| compound | case | method | remark | result |
|---|---|---|---|---|
| C interstitial near the nitrided SiO2/4H-SiC interface on the polar (0001) and (000-1) faces | 2.2 Å into the amorphous SiO2 from interface 2, the C face, (000-1), of 4H-SiC against nitrided SiO2, bonded to 1 O + 1 Si at charge +2, bonded to 1 O + 2 Si at charge -2 | HSE06 | one site in one model; this method missed its lab check | a_iso (17O, atom with the most spin, q = +1) -28.8 MHz |
| V_In with 2 added H near the a-HfO2/a-In2O3 interface | depth in a-In2O3 = 3.0 Å, relative to interface 1 | HSE06 | one site in one model; a broken-symmetry spin state; this method missed its lab check | a_iso (17O, atom with the most spin, q = +4) -78.2 MHz |